Calculated properties

r2SCAN-D4/SMD//B3LYP-D4 predicts that the Si-N bond-breaking reaction in wet etching of silicon nitride (modeled as a Si(NH2)3-NH2 cluster) by aqueous HF2⁻ with NH4⁺ (3 further explicit waters, etchant at 1 mol/L, its parts already together, associative path) (remark: this method missed its lab check) has a Gibbs energy of the second transition state relative to the separated reactants (H transfer, 25 °C) of -37.7 kJ/mol and a Gibbs energy of the third intermediate relative to the separated reactants (adduct, 25 °C) of -43.2 kJ/mol. r2SCAN-D4/SMD//B3LYP-D4 predicts that SiH(OH)2–GeH3 + H2O (aqueous Si–Ge cleavage assisted by NH3, SiGe cluster model) (3 further explicit waters, etchant at 1 mol/L, associative path) (remark: this method missed its lab check; in ωB97M-V/SMD it lies below a neighboring minimum, so is no barrier from that side) has a Gibbs energy of the second transition state relative to the separated reactants (Si-Ge breaks, 25 °C) of 31.5 kJ/mol. ωB97M-V/SMD//B3LYP-D4 gives In–As bond cleavage in InCl2(H2O)-AsH2 (a cluster model of InAs) by OH⁻ in aqueous solution (3 further explicit waters, etchant at 1 mol/L, hydrolysis) (remark: this method missed its lab check; in ωB97M-V/SMD it lies below a neighboring minimum, so is no barrier from that side; includes the metal's uptake of water; the metal may hold too few waters) a Gibbs energy of the second transition state relative to the separated reactants (In-As breaks, 25 °C) of 4.5 kJ/mol. PBE0-D3(BJ)/SMD//B3LYP-D4 gives the aqueous cleavage of the Si-O bond of SiH(SiH3)2-OH (a cluster model of silicon) by water (helped by H3PO4) (3 further explicit waters, etchant at 1 mol/L, associative path) (remark: this method missed its lab check; in ωB97M-V/SMD it lies below a neighboring minimum, so is no barrier from that side) a Gibbs energy of the second transition state relative to the separated reactants (Si-O breaks and H transfer, 25 °C) of 63.7 kJ/mol. ωB97M-V/SMD//B3LYP-D4 predicts that the aqueous-phase hydrolysis of the In-As linkage by water in the In(OH)2(H2O)-AsH2 cluster representing InAs (no further explicit waters, etchant at 1 mol/L, hydrolysis) (remark: this method missed its lab check; in ωB97M-V/SMD it lies below a neighboring minimum, so is no barrier from that side; includes the metal's uptake of water; the metal may hold too few waters) has a Gibbs energy of the second transition state relative to the separated reactants (In-As breaks, 25 °C) of 64.0 kJ/mol. PBE0-D3(BJ)/SMD//B3LYP-D4 gives the aqueous cleavage of the Zn-O bond of Zn(OH)(H2O)2-OZn(OH)(H2O)2 (a cluster model of an oxide of In, Ga, Zn or Sn, such as IGZO or ITO) by NH2OH (by its O) (3 further explicit waters, etchant at 1 mol/L, a path on which the metal first binds the new group) (remark: this method missed its lab check; includes the metal's uptake of water; the metal may hold too few waters; forms with a further bridge, which can be much lower, were left out) a Gibbs energy of the second transition state relative to the separated reactants (Zn-O breaks, 25 °C) of 13.1 kJ/mol and a Gibbs energy of the product complex relative to the separated reactants (25 °C) of -4.1 kJ/mol. r2SCAN-D4/SMD//B3LYP-D4 predicts that cleavage of the SiHF-Si back bond (the Si-Si bond) by aqueous HF2⁻ and NH4⁺ on an edge of a ten-atom Si cluster capped with H, representing a Si(100) face (3 further explicit waters, etchant at 1 mol/L, its parts already together, associative path) (remark: this method missed its lab check; no saddle was found, so a constrained structure stands in for it) has a Gibbs energy of the second transition state relative to the separated reactants (Si-Si breaks, 25 °C) of 58.5 kJ/mol. ωB97M-V/C-PCM//B3LYP-D4 gives the aqueous cleavage of the Si-Ge bond of Si(OH)-Ge at a corner of a ten-atom cage cut from silicon and capped with H, as on a (111) face, with Si elsewhere (a cluster model of SiGe) by HF (3 further explicit waters, etchant at 1 mol/L, associative path) (remark: this method missed its lab check; no saddle was found, so a constrained structure stands in for it) a Gibbs energy of the second transition state relative to the separated reactants (Si-Ge breaks, 25 °C) of 74.9 kJ/mol. ωB97M-V/SMD//B3LYP-D4 predicts that the breaking of the Sc-N bond in a cluster model of ScN, ScCl2(H2O)-NHSc(OH)2(H2O), on reaction with H3PO4 in the aqueous phase (3 further explicit waters, etchant at 1 mol/L, a path on which the metal first binds the new group) (remark: this method missed its lab check; no saddle was found, so a constrained structure stands in for it; includes the metal's uptake of water; the metal may hold too few waters; forms with a further bridge, which can be much lower, were left out) has a Gibbs energy of the second transition state relative to the separated reactants (Sc-N breaks, 25 °C) of -96.7 kJ/mol. PBE0-D3(BJ)/SMD//B3LYP-D4 predicts that the aqueous oxidation of the Ge-Si bond of Ge(OH)2-Si on an edge of a ten-atom cage cut from silicon and capped with H, as on a (100) face, with Si elsewhere (a cluster model of SiGe) by H2O2 (3 further explicit waters, etchant at 1 mol/L, multistep oxidation) (remark: this method missed its lab check; in ωB97M-V/SMD it lies below a neighboring minimum, so is no barrier from that side) has a Gibbs energy of the second transition state relative to the separated reactants (Ge-Si breaks and H transfer, 25 °C) of 52.1 kJ/mol. ωB97M-V/SMD//B3LYP-D4 gives the breaking of the Hf-O bond in a cluster model of HfO2, Hf(OH)3-OHf(OH)3, on reaction with H3PO4 in the aqueous phase (2 further explicit waters, etchant at 1 mol/L, a path on which the metal first binds the new group) (remark: this method missed its lab check; in ωB97M-V/SMD it lies below a neighboring minimum, so is no barrier from that side; includes the metal's uptake of water; the metal may hold too few waters; forms with a further bridge, which can be much lower, were left out) a Gibbs energy of the second transition state relative to the separated reactants (H transfer, 25 °C) of -86.6 kJ/mol and a Gibbs energy of the fourth transition state relative to the separated reactants (Hf-O forms, 25 °C) of -135.9 kJ/mol. r2SCAN-D4/SMD//B3LYP-D4 predicts that Si–N bond rupture upon HF attack on the silicon nitride model compound SiF3-NHSiH3 in aqueous media (no further explicit waters, etchant at 1 mol/L, associative path) (remark: this method missed its lab check; no saddle was found, so a constrained structure stands in for it) has a Gibbs energy of the second transition state relative to the separated reactants (Si-N breaks, 25 °C) of -21.7 kJ/mol.